Calculated properties

r2SCAN+rVV10 and r2SCAN run on monoclinic ThTe₃ (thorium tritelluride) [P2₁/m] finished: Fröhlich α (electrons) = 0.664, electron polaron binding energy = 11 meV, m*_pol (electron) = 0.39 m₀, Fröhlich polaron coupling constant for holes = 0.732, polaron binding energy for holes = 12 meV, h⁺ polaron eff. mass = 0.88 m₀
r2SCAN meta-GGA run on monoclinic Ca₄TbO(BO₃)₃ (terbium calcium oxyborate) [Cm] finished: Fröhlich α (electrons) = 2.92, electron polaron binding energy = 186 meV, m*_pol (electron) = 1.2 m₀, Fröhlich polaron coupling constant for holes = 6.43, average energy of the polar longitudinal-optic modes = 61 meV